Formula	Symmetry	Case	Functional	Remark	e-ph coupling constant	Electron MFP at 300 K [nm]	measured
Pt3Cd	No. 65	-	DFT (r2SCAN)	-	0.303	9.207	-
β-ZrSi	-	-	DFT-PBEsol	-	0.153	20.53	-
OsO2	P42/mnm	+3.6% shear strain between [110] and [001]	DFT-PBEsol	-	0.697	6.145	-
Ti3TaAl4	C2	-	DFT (r2SCAN)	-	0.647	2.151	-
CaYRh2	No. 225	at the lattice parameters of CaYPt2	DFT (r2SCAN)	-	0.107	34.48	-
Ta2TiMoP4	No. 25	-	DFT (r2SCAN)	doubtful	0.115	17.32	-
Cu	-	-	DFT (r2SCAN)	-	0.126	40.70	electron–phonon coupling constant = 0.13 (average over Fermi surface)
NbTiGeSi3	C2	-	DFT (r2SCAN)	-	0.199	19.33	-
Ti3Al	No. 59	-	DFT-PBEsol	-	0.481	2.280	-
LuAg2In	No. 225	at the lattice parameters of ScAg2In	DFT (r2SCAN)	-	0.322	10.36	-
A15 Zr3Sn	Pm-3n	-	DFT-PBEsol	doubtful	1.096	1.266	-
TaNbMo	No. 74	at the lattice parameters of ZrNbMo	DFT-PBEsol	-	0.326	8.343	-